compound	space group	system	functional	remark	ΔE$_{sub}$ [eV]
CsCl-type iron monoaluminide	-	point defect Hf$_\text{Fe}$, 1 in 16	r2SCAN	doubtful	-2.0
ordered Cd$_{0.4}$Zn$_{0.6}$Te	Cm, No. 8	point defect Ga$_\text{Cd}$ (site 2 of 2), 1 in 6	HSE06	doubtful: it includes the strain energy of another functional's geometry	1.3